Computed values

tetragonal BaAg₂SiSe₄ (I4̄2m, #121)
functional: MS-B86bl
harmonic mean of the directional hole effective masses: 0.451 m0

rhombohedral Ga (R3̄m, #166), at 1 GPa
functional: r2SCAN meta-GGA
lattice constant a: 6.957 Å
ρ_calc: 5.441 g/cm3
average distance from each atom to its closest neighbor: 2.504 Å
distance from gallium to the closest atom in its first coordination shell: 2.395 Å
longest Ga bond length in the first coordination shell: 2.667 Å
volume change: -1.793 %
observed: Ga (alpha (A11), Cmce) at ambient pressure: density 5.91 g/cm³

monoclinic CsLiAgCl₂I (P2₁, #4)
functional: r2SCAN meta-GGA
computed Eg: 3.7 eV

triclinic BeInAlTeSe₃ (P1, #1)
functional: r2SCAN meta-GGA
longest Se bond length in the first coordination shell: 2.625 Å

rhombohedral LuTlS₂ (R3̄m, #166), on the lattice of LaTlS2
functional: HSE03
computed Eg: 2.0 eV

trigonal ordered SnS₀.₅SeTe₀.₅ (P3m1, #156)
functional: r2SCAN+rVV10+SOC
electronic density of states near the Fermi level (within about 0.2 eV): 0.168 states/eV per atom

HfTa2AlC4 (Pmmm)
functional: DFT (PBEsol)
lowest ω_opt(Γ) (< 0 if imaginary): 107.9 1/cm
electron-phonon coupling constant λ: 0.495
mean free path of electrons at 300 K: 7.463 nm

trigonal KLiHgF₆ (P312, #149)
functional: HSEsol
remark: without LO-TO splitting
highest-frequency Γ mode without LO–TO splitting: 485 1/cm